Simulation summary

compound	symmetry	case	method	remark	result
Si$_{0.5}$Ge$_{0.5}$(100)-p(2×2) (clean, asymmetric-dimer model)	-	Cl atom (bonded to Mo) of intact adsorbed MoO2Cl2, surface coverage 0.82 nm⁻²	PBEsol ΔSCF on r2SCAN+rVV10 geometries	its lab check passed, but had no case like this; one random arrangement of the alloy; at best metastable, as a reacted form is lower; less sure, as electrons probably drifted into a level that the hole pulls down	Cl 2p3/2 core ionization energy (relative to the vacuum level of the surface with no adsorbate, calibrated using one experimental peak) 203.37 eV
reaction Ni(EtCp)2(g) + 2/3 Si3H8(g) → NiSi2(s) + EtCpH(g) + cyclo[C(CHCH3)CHCHCHCH](g) + 8/3 H2(g)	-	EtCpH: 1-ethylcyclopentadiene	ωB97M-V with measured sublimation enthalpies and rev-vdW-DF2's formation energy of the solid	this method missed its lab check	reaction enthalpy at 298 K -1.17 eV
rupture of the Si–N linkage upon OH⁻ attack on Si(OH)$_3$–NHSiF$_3$ (a molecular model of silicon nitride) in aqueous media	-	3 added explicit waters, c(etchant) = 1 mol/L, along the associative path	ωB97M-V/SMD//B3LYP-D4	this method missed its lab check; no saddle was found, so a constrained structure stands in for it	relative electronic energy of TS2 (Si-N scission, separated reactants as zero) -45.7 kJ/mol
defect complex V_O + 2 H near the heterointerface of an amorphous La$_2$O$_3$ film on amorphous SiO$_2$	-	6.0 Å into the a-SiO$_2$ from interface 1	HISS	one site in one model; one charge is only metastable; the same calculation in HSE06 missed its lab check	+1/0 trap level above the valence band edge of amorphous La$_2$O$_3$ -0.61 eV
HfZrO4	Pc	C on O's site next to La on Hf's site, polar orthorhombic phase, Hf and Zr in alternate (001) planes, charge -1, on the O site with 2 Hf at 2.12 to 2.24 Å and 2 Zr at 2.15 to 2.26 Å	r²SCAN	such values missed their lab check, which had only other elements	initial-state Zr 3d core-level binding energy shift relative to the pristine crystal for an atom 2.6 Å from the defect center -1.00 eV; initial-state Zr 3d core-level binding energy shift relative to the pristine crystal for an atom 2.8 Å from the defect center -0.40 eV; initial-state Zr 3d core-level binding energy shift relative to the pristine crystal for an atom 4.9 Å from the defect center 0.39 eV
Si–Si bond scission by NH$_2$O⁻ in water for the silicon model cluster SiH(OH)$_2$–SiH$_3$	-	3 added explicit waters, c(etchant) = 1 mol/L, along the associative path	PBE0-D3(BJ)/SMD//B3LYP-D4	this method missed its lab check	G(reactant complex) − G(separated reactants) at 25 °C -30.3 kJ/mol; Gibbs free energy change at 25 °C from the separated reactants to transition state 1 (Si-O bond-forming step) 7.0 kJ/mol; Gibbs free energy at 25 °C of adduct intermediate Int1 referenced to the infinitely separated reactants -2.8 kJ/mol; relative Gibbs energy of TS2 (Si-Si cleavage, 25 °C, separated reactants = 0) 11.3 kJ/mol; G(INT2) − G(separated reactants) at 25 °C (bond broken, new group on the center) -12.0 kJ/mol; G$_{rel}$ of the 3rd TS (H transfer, T = 25 °C, zero at separated reactants) -12.2 kJ/mol
low quartz (SiO$_2$)	-	defect pair of Al at the Si position and the O vacancy, M$_{tot}$ = 0 μ_B at q = +1, M$_{tot}$ = 1 μ_B at q = 0, metastable state at q = 0	r²SCAN	one charge is never the lowest (negative U); one vibration describes it poorly; from an extrapolated curve; such values missed their lab check	Huang-Rhys parameter for charge state 0, from the relaxed geometry of charge state +1 45
amorphous In-Ga-Zn-O (In:Ga:Zn = 3:1:1)	-	O atom (bonded to 3 In and 1 Zn; 3.68 Å from the defect) at an O vacancy with one H 3.9 Å away (charge +1; as H on metal; the missing O was bonded to 1 In and 3 Zn; the metals nearest to the vacant site are Zn at 2.0 Å, Zn at 2.1 Å, Zn at 2.4 Å, In at 2.5 Å and In at 3.0 Å)	r²SCAN	such values missed their lab check; a learned potential made the glass	¹⁷O C_Q 1.89 MHz; quadrupolar asymmetry parameter η$_Q$ 0.62
Ni(iPr-dad)2 adsorbed on Ni/Si-terminated NiSi(111) precovered with 2.6 H per nm²	-	1.54 nm² cell, iPr-dad: 1,4-diisopropyl-1,4-diazabutadiene	optB88-vdW//rev-vdW-DF2	the same calculation in rev-vdW-DF2 missed its lab check on clean surfaces	adsorption energy ΔE$_{ads}$ (exothermic negative) -1.58 eV
layered hexagonal (held flat) Al0.75Sc0.25N with C on 2.08% of the anion sites and O on 2.08% of the anion sites	-	fully relaxed, single Al$_{36}$Sc$_{12}$CN$_{46}$O SQS	GGA-PBEsol	not checked against measurements	energy relative to the wurtzite phase 77.1 meV per formula unit
diamond cubic Si	Fd$\bar{3}$m	Rh interstitial, charge +1, spin 1, about Td symmetry, nucleus: Si with 4 Si at 2.35 Å, 4.75 Å from the atom with the most spin, mean of 4 alike	DD-PBE0 on HSE06 geometries	-	Voronoi atomic spin population ρ 0.000 electrons
amorphous In-Ga-Zn-O (In:Ga:Zn = 1:2:1)	-	O atom (bonded to 2 In and 1 Ga; 2.51 Å from the defect) at an O vacancy (charge +2; the missing O was bonded to 1 In, 1 Ga and 2 Zn; nearest metals Ga at 2.5 Å, In at 2.6 Å, Zn at 2.6 Å, Zn at 3.4 Å and Ga at 3.5 Å)	r²SCAN	not checked against measurements; a learned potential made the glass; without the cell's charged background, about 0.2 eV higher per unit of positive charge; with the core hole its sign may differ	initial-state contribution to the O 1s binding energy shift from the average over O atoms in the defect-free film 0.44 eV; O 1s binding energy shift in the initial-state approximation, relative to the same atom without the defect 0.24 eV
ZnO(0001) (wurtzite, hydroxylated, 5.6 bridging OH/nm²)	-	O atom (in C9H21O3Ti; bonded to C and Ti; one of 2 alike) of the adsorbed product of the step O-H* + Ti(OiPr)4 → O-Ti(OiPr)3* + iPrOH, surface coverage 0.92 nm⁻²	r2SCAN ΔSCF on r2SCAN+rVV10 geometries	its lab check passed, but had no case like this; the slab has an unscreened polarization field; the slab's own field lowers the top's lines by roughly 0.2 eV against the substrate's; the product may have lower forms	O 1s core ionization energy (relative to the vacuum level of the surface with no adsorbate, calibrated using one experimental peak) 533.32 eV; E$_B$(O 1s) − E$_B$(substrate O 1s) 0.04 eV; O 1s XPS shift due to initial-state effects, measured from the substrate's own peak -0.79 eV
amorphous In-Ga-O with In:Ga = 1:1	-	O atom (bonded to 3 In and 1 Ga; 3.91 Å from the defect) at an O vacancy holding two H (charge +2; as one H on metal and a hydroxyl; the missing O was bonded to 2 In and 2 Ga; nearest metals Ga at 2.0 Å, In at 2.3 Å, Ga at 2.3 Å, In at 3.0 Å and In at 3.3 Å)	LAK on r2SCAN geometries	such values missed their lab check; a learned potential made the glass	¹⁷O C_Q -2.42 MHz
Pt	Fm$\bar{3}$m	Ni replacing Pt at the peak of the γ-surface path for a 1/6[11$\bar{2}$] displacement on (111)	PBEsol on r2SCAN geometries	not checked against measurements	segregation energy at the site closest to the fault plane (negative = bound) 0.066 eV; minimum segregation energy among sites near the fault, negative if attractive -0.018 eV
Al$_2$Au	Fm$\bar{3}$m	vacancy-mediated Cd diffusion, on the Al sublattice, in a pair with one Al vacancy	r²SCAN	not checked against measurements; activation energies built on it missed their lab check	3D migration barrier 1.10 eV; energy of the highest solute–vacancy exchange transition state above the lowest-energy solute–vacancy pair 0.70 eV
C	Fd-3m	As on C's site next to interstitial H, net spin 1 μB at charge +1 and 0 μB at charge 0, in a metastable form at charge 0	DD-r2SCAN	the pair isn't bound at some charges; such values missed their lab check	emission bandwidth at 0 K for electron capture by a center of charge +1 0.38 eV; 0 K emission peak width (FWHM) for capture of a VBM hole by the 0 charge state 0.30 eV
hydroxylated α-Al$_2$O$_3$(1$\bar{1}$02) (4.1 terminal OH/nm², 4.1 bridging OH/nm²)	-	band of the Al-O stretch of OH bonded to Al (5 modes per cell), cell area 1.2 nm²	GGA-PBEsol	not checked against measurements	infrared band strength per cell for out-of-plane polarisation 130 km/mol
Nb$_2$N	P$\bar{3}$1m	vacancy-mediated Zr diffusion, on the Nb sublattice, in a pair with one Nb vacancy	optB86b-vdW on r2SCAN geometries	not checked against measurements; activation energies built on it missed their lab check	E$_m$ in the (001) plane 3.08 eV; upper bound on the migration barrier for three-dimensional diffusion 3.60 eV; energy of the highest solute–vacancy exchange transition state above the lowest-energy solute–vacancy pair 2.72 eV
Ga_Si near the SiO$_2$/GaN polar-face interfaces	-	SiO$_2$/GaN interface #2 (N-polar, (000$\bar{1}$)), 3.8 Å on the amorphous SiO$_2$ side, bonded to 4 O	HSE	one site in one model; shallow levels aren't counted	q (E$_{VBM}$ ≤ E$_F$ ≤ E$_{CBM}$, GaN) -1 e
TaN	P-6m2	cleavage on the (01-12) plane, WC-type structure, cut between atomic planes 0.42 Å apart, with N outermost on one side and Ta on the other, reconstructed in a cell of 2.94 × 11.69 Å	RPBE on rescaled r2SCAN geometries	not checked against measurements	Griffith work of fracture after relaxation (both fracture surfaces together, lowest-energy structure identified by r2SCAN) 5.29 J/m2
wurtzite AlN	-	As at the Al position, q = -2, As displaced from the lattice site after relaxation	r2SCAN + T-matrix	not checked against measurements; the defect's scattering is probably a little low; a charged defect's resonance can depend on the cell's size	lowest resonance frequency in phonon scattering from the phase shifts, including broad resonances 2.9 THz
reaction N2H4* → 2 NH2* on Rh(111) precovered with 1.3 hfac per nm²	-	1.57 nm² cell, hfac: hexafluoroacetylacetonate	r2SCAN+rVV10//rev-vdW-DF2	the same calculation in rev-vdW-DF2 missed its lab check on clean surfaces' barriers; the slab's lower magnetic state isn't used; the clean surface's cell may differ in width	transition-state destabilisation relative to the clean surface, both energies referenced to the gas (positive = less stable) -0.38 eV
Hf-site C near the a-HfO$_2$/a-SiO$_2$ interface	-	distance to interface 2 = 0.1 Å, in a-SiO$_2$, O coordination number 7	HSE	one site in one model; a metastable level; includes a wider rearrangement of the stack; not converged with the cell's size; this method missed its lab check; includes rebonding	vertical charge transition level above the VBM of amorphous HfO$_2$ (charge -3 → -4) 5.96 eV; Franck-Condon shift in the final state of the -3 → -4 charge transition 1.75 eV; vertical charge transition level above the VBM of amorphous HfO$_2$ (charge -4 → -3) 2.35 eV; Franck-Condon shift in the final state of the -4 → -3 charge transition 1.86 eV; ΔQ between the relaxed geometries of charge states -3 and -4 11.2 amu^½ Å
wurtzite GaN	-	defect pair of F at the N position and Sc at the Ga position, total spin moment of 1 μB in the +1 charge state and 0 μB in the 0 charge state	HISS	one charge is never the lowest (negative U); it has rearranged away from the named sites	mass-weighted atomic displacement between the relaxed +1 and 0 charge states 3.25 amu^½ Å; maximum displacement of any atom between the q = +1 and q = 0 geometries 0.46 Å
reactant adduct in the vapor-phase protolysis step Ta(CH$_3$O)$_3$F$_2$ + CH$_3$OH → Ta(CH$_3$O)$_4$F + HF	-	singlet state	r2SCAN-D4//ωB97X-D3(BJ)	not checked against measurements	enthalpy relative to the separated reactants at 298 K -74.6 kJ/mol
bare Ru(0001) surface	-	band of the rock of CH3 bonded to C (the highest in wavenumber of 4 such; one mode per cell) at the reacting site after the step AlMe2(OiPr) → AlMe(OiPr)* + Me*, cell area 1.0 nm²	GGA-PBEsol	not checked against measurements; the product may have lower forms	infrared band strength per cell for out-of-plane polarisation 0.5 km/mol
amorphous Ga-Zn-O with Ga:Zn = 1:5	-	Zn atom (neighbours O at 1.94, 1.96 and 2.02 Å; nearest metal Zn at 2.54 Å; 2.83 Å from the defect) at an O vacancy holding one H (charge 0; as H on metal; the missing O was bonded to 2 Ga and 1 Zn; nearest metals Ga at 1.9 Å, Ga at 2.1 Å, Zn at 2.5 Å, Zn at 2.8 Å and Zn at 2.8 Å)	HSE06 on r2SCAN geometries	not checked against measurements; a learned potential made the glass; it may ionize in a larger cell; the isotropic part lacks core polarization; this form is never the stable one in HSE06	⁶⁷Zn isotropic hf coupling 214 MHz; ⁶⁷Zn hyperfine principal value (smallest in magnitude) 200 MHz; intermediate-magnitude ⁶⁷Zn A-tensor principal component 205 MHz; largest-magnitude principal value of the ⁶⁷Zn hyperfine tensor 236 MHz
ZrSi$_2$	Cmcm	Os at the Si position, most favorable crystallographically distinct site	PBEsol on r2SCAN geometries	not checked against measurements	solution energy of Os relative to bulk Os and bulk Si 1.52 eV
surface reaction HF(a) → F(a) + H(a) on Si-terminated HfSi(210), indexed with b < c < a	-	-	harmonic transition-state theory on optB88-vdW//rev-vdW-DF2	the same calculation in rev-vdW-DF2 missed its lab check on barriers	log10 of the forward rate constant in s⁻¹ at 200 °C 13.0; log10 of the forward rate constant in s⁻¹ at 300 °C 13.1; log10 of the forward rate constant in s⁻¹ at 400 °C 13.1; log10(k$_{rev}$/s⁻¹) at 300 °C, per site at unit coverages 0.2; log10 γ at 300 °C, γ = reaction probability per gas-surface collision 0.0
ferroelectric o-phase (Pca21) HfO$_2$ (001) layer between two grounded Mo (110) contacts	-	8 cation planes thick, bcc Mo strained to fit the film, abrupt single-domain model, polarization counted from cubic fluorite, with 1/2 O added and 1/2 H added for each outermost cation at its top interface, at the bottom electrode	RPBE on r2SCAN+rVV10 geometries	the same calculation in r2SCAN+rVV10 missed its lab check; includes any change in the interface's bonding	ΔΦ$_B$ for electrons (P away from electrode − P toward electrode) -0.49 eV
glassy SrTiO$_3$	-	reaction Ti-O + NH3 → Ti-NH2 + H-O of one molecule with one Ti-O bond, at one 1.98 Å bond picked for a low transition state and for a low product, with the attacked Ti bonded to 5 O, and the leaving O to 3 Ti and 1 Sr at angles of 96°, 107° and 156° to the bond	r2SCAN on r2SCAN+rVV10 geometries	barely checked against measurements; a learned potential made the glass; other bonds change too; probably about 0.2 eV too low, to judge by coupled cluster on molecules; the search is unsure in glasses with a metal; the attacked bond doesn't fully break	TS energy (relative to the isolated molecule and bare glass) 0.42 eV; barrier height from the molecule's lowest-energy configuration adjacent to the bond 0.17 eV